First-principles data

With r2SCAN+rVV10, we obtain for the reaction RuO4 → RuO3* + O* at a full inhibitor layer of pyridine (bound by pyridine → C5H4N* + ½ H2; 4.7 per nm²), less one molecule per cell, on clean Cu(111) (slab cell with a surface area of 1.48 nm²) a transition-state Ru–O distance (reacting atoms) of 2.49 Å, a transition-state Ru–Cu distance (reacting atoms) of 2.64 Å and a transition-state O–Cu distance (reacting atoms) of 1.93 Å.
With r2SCAN+rVV10, we obtain for the reaction [C4H10O3P]* + Ru(tmm)(CO)3 → [C4H10O3P]Ru(tmm)(CO)2* + CO (Ru(tmm)(CO)3 = tricarbonyl(trimethylenemethane)ruthenium) at a full inhibitor layer of butylphosphonic acid (bound by BuPO3H2 + OH* → PC4H10O3* + H2O; 0.7 per nm²) on methylated amorphous SiO2 (a model of SiOCH), with 2.8 Si-CH3 and 1.4 OH per nm² (1.45 nm² cell) (remark: an unconfirmed saddle; one patch of a glass that a learned potential made; the slab may have a lower form) a transition-state Ru–O distance (reacting atoms) of 2.65 Å and a transition-state Ru–C distance (reacting atoms) of 2.56 Å.